We ran scalar-relativistic r2SCAN on a pair of neutral Al and Y atoms in vacuum (lowest electronic state found) and found that its HOMO level at 1.1 Å separation is -3.20 eV, its HOMO level at 1.2 Å separation is -3.48 eV, its HOMO level at 1.3 Å separation is -3.53 eV, its HOMO level at 1.4 Å separation is -3.56 eV, its HOMO level at 1.5 Å separation is -3.54 eV and its HOMO level at 1.6 Å separation is -3.46 eV.

We ran scalar-relativistic r2SCAN on a pair of neutral Ge and W atoms in vacuum (lowest electronic state found) and found that its HOMO level at 0.8 Å separation is -5.20 eV, its HOMO level at 0.9 Å separation is -4.46 eV, its HOMO level at 1 Å separation is -3.85 eV, its HOMO level at 1.1 Å separation is -4.72 eV, its HOMO level at 1.2 Å separation is -3.97 eV and its HOMO level at 1.3 Å separation is -4.22 eV.

We ran scalar-relativistic r2SCAN on a pair of neutral Na and Zr atoms in vacuum (lowest electronic state found) and found that its HOMO level at 0.2 Å separation is -2.78 eV, its HOMO level at 0.25 Å separation is -2.87 eV, its HOMO level at 0.3 Å separation is -2.01 eV, its HOMO level at 0.35 Å separation is -2.08 eV, its HOMO level at 0.4 Å separation is -2.01 eV and its HOMO level at 0.45 Å separation is -2.00 eV.

When a pair of neutral F and Lu atoms in vacuum (lowest electronic state found) is calculated with scalar-relativistic r2SCAN, the HOMO level at 0.5 Å separation is -5.10 eV, the HOMO level at 0.6 Å separation is -3.77 eV, the HOMO level at 0.7 Å separation is -2.73 eV, the HOMO level at 0.8 Å separation is -2.86 eV, the HOMO level at 0.9 Å separation is -2.94 eV and the HOMO level at 1 Å separation is -3.42 eV.

When a pair of neutral Mg and Tl atoms in vacuum (lowest electronic state found) is calculated with scalar-relativistic r2SCAN, the HOMO level at 1.2 Å separation is -5.17 eV, the HOMO level at 1.3 Å separation is -4.92 eV, the HOMO level at 1.4 Å separation is -4.74 eV, the HOMO level at 1.5 Å separation is -4.60 eV, the HOMO level at 1.6 Å separation is -4.47 eV and the HOMO level at 1.8 Å separation is -4.24 eV.

When a pair of neutral Mg and Sb atoms in vacuum (lowest electronic state found) is calculated with scalar-relativistic r2SCAN, the HOMO level at 0.2 Å separation is -2.12 eV, the HOMO level at 0.25 Å separation is -2.34 eV, the HOMO level at 0.3 Å separation is -4.09 eV, the HOMO level at 0.35 Å separation is -2.59 eV, the HOMO level at 0.45 Å separation is -1.81 eV and the HOMO level at 0.5 Å separation is -1.97 eV.

We ran scalar-relativistic r2SCAN on an isolated pair of neutral Si and Re atoms (lowest electronic state found) and found that its HOMO level at 0.6 Å separation is -4.57 eV, its HOMO level at 0.7 Å separation is -4.38 eV, its HOMO level at 0.8 Å separation is -4.27 eV, its HOMO level at 0.9 Å separation is -4.31 eV, its HOMO level at 1 Å separation is -4.42 eV and its HOMO level at 1.1 Å separation is -4.18 eV.

We ran scalar-relativistic r2SCAN on a pair of neutral O and Zr atoms in vacuum (lowest electronic state found) and found that its HOMO level at 0.45 Å separation is -3.17 eV, its HOMO level at 0.5 Å separation is -3.00 eV, its HOMO level at 0.6 Å separation is -3.36 eV, its HOMO level at 0.7 Å separation is -3.12 eV, its HOMO level at 0.8 Å separation is -1.90 eV and its HOMO level at 0.9 Å separation is -2.76 eV.

We ran scalar-relativistic r2SCAN on a pair of neutral Ca and Cr atoms in vacuum (lowest electronic state found) and found that its HOMO level at 1.8 Å separation is -2.93 eV, its HOMO level at 2 Å separation is -2.64 eV, its HOMO level at 2.2 Å separation is -3.26 eV, its HOMO level at 2.4 Å separation is -3.28 eV and its HOMO level at 2.6 Å separation is -3.33 eV.

We ran scalar-relativistic r2SCAN on a pair of neutral Ba and Ta atoms in vacuum (lowest electronic state found) and found that its HOMO level at 0.4 Å separation is -2.77 eV, its HOMO level at 0.45 Å separation is -5.04 eV, its HOMO level at 0.5 Å separation is -3.79 eV, its HOMO level at 0.6 Å separation is -2.69 eV, its HOMO level at 0.7 Å separation is -3.24 eV and its HOMO level at 0.8 Å separation is -3.53 eV.

We ran scalar-relativistic r2SCAN on a pair of neutral Se and Hf atoms in vacuum (lowest electronic state found) and found that its HOMO level at 0.8 Å separation is -3.54 eV, its HOMO level at 0.9 Å separation is -3.97 eV, its HOMO level at 1 Å separation is -3.50 eV, its HOMO level at 1.1 Å separation is -3.77 eV, its HOMO level at 1.2 Å separation is -3.85 eV and its HOMO level at 1.3 Å separation is -3.61 eV.

We ran scalar-relativistic r2SCAN on a pair of neutral Si and Sb atoms in vacuum (lowest electronic state found) (remark: the basis may hold a barely bound electron too tightly) and found that its HOMO level at 0.4 Å separation is -0.89 eV.

We ran scalar-relativistic r2SCAN on an isolated pair of neutral Ne and I atoms (lowest electronic state found) and found that its HOMO level at 1.8 Å separation is -5.51 eV, its HOMO level at 2 Å separation is -6.49 eV, its HOMO level at 2.2 Å separation is -6.70 eV, its HOMO level at 2.4 Å separation is -6.80 eV, its HOMO level at 2.6 Å separation is -6.87 eV and its HOMO level at 2.8 Å separation is -6.92 eV.

When a pair of neutral Sc and Hg atoms in vacuum (lowest electronic state found) is calculated with scalar-relativistic r2SCAN, the HOMO level at 2.2 Å separation is -3.43 eV, the HOMO level at 2.4 Å separation is -3.28 eV, the HOMO level at 2.6 Å separation is -3.12 eV and the HOMO level at 2.8 Å separation is -3.70 eV.

When an isolated pair of neutral Al and Mn atoms (lowest electronic state found) is calculated with scalar-relativistic r2SCAN, the HOMO level at 0.15 Å separation is -8.06 eV, the HOMO level at 0.2 Å separation is -6.86 eV, the HOMO level at 0.25 Å separation is -6.01 eV, the HOMO level at 0.3 Å separation is -5.01 eV, the HOMO level at 0.35 Å separation is -5.31 eV and the HOMO level at 0.4 Å separation is -5.90 eV.

When an isolated pair of neutral Si and Ru atoms (lowest electronic state found) is calculated with scalar-relativistic r2SCAN, the HOMO level at 1.1 Å separation is -4.00 eV, the HOMO level at 1.2 Å separation is -4.19 eV, the HOMO level at 1.3 Å separation is -3.56 eV, the HOMO level at 1.4 Å separation is -3.21 eV, the HOMO level at 1.5 Å separation is -4.14 eV and the HOMO level at 1.6 Å separation is -4.30 eV.